Simulation summary

PET-OMat-S (machine-learned potential) predicts that the (11-20) facet of rhombohedral AuAg3 (R-3m) (5.7 Å film) has a γ_surf of 0.85 J m⁻².
DFT-PBE predicts that the (0001) facet of ω-zirconium (5.2 Å film) (remark: doubtful: it includes the strain energy of another functional's geometry) has a γ_surf of 2.11 J m⁻². As measured, Zr (α (hcp), P63/mmc) has a mean surface energy of 1.9 J/m².
MACE-MPA-0 (machine-learned potential) predicts that the (100) surface of CaMnSi (P4/nmm) (9.7 Å film) has a γ_surf of 1.10 J m⁻².
MS2 gives the (1 0 0) facet of RuB2-type osmium diboride (5.7 Å film) (remark: doubtful: it includes the strain energy of another functional's geometry) a γ_surf of 2.82 J m⁻².
DFT-r2SCAN gives the (1 0 0) facet of C54 titanium disilicide (Fddd) (7.2 Å film) (remark: doubtful: it includes the strain energy of another functional's geometry) a γ_surf of 2.15 J m⁻².
DFT-PBE predicts that the (11-20) facet of hexagonal LiPt (P-6m2) (5.5 Å film) has a γ_surf of 1.44 J m⁻².
DFT-r2SCAN gives the (1 0 0) facet of monoclinic silicon carbide (C2/m) (10.0 Å film) a γ_surf of 1.33 J m⁻². When SiC (phase not stated) is measured, the mean surface energy is 2.8 J/m² (ceramic).
PET-MAD-S 1.6 (machine-learned potential) gives the (1 1 0) facet of tetragonal Ta3NbC4 (P4/mmm) (9.0 Å film) a γ_surf of 1.45 J m⁻².